DFT results

AuCu3-type YbSn₃, (111) face by r²SCAN -> work function 3.9 eV